## initially bare WO3(001) (monoclinic phase) + 3.7 HF/nm² adsorbed, 1.08 nm² supercell
r²SCAN+rVV10 results
remark: from a provisional projection
average ICOHP of the F-W bonds for added F coordinated to 1 W: -6.11 eV
avg. F-W bond order from ICOBI, added F on 1 W: 0.69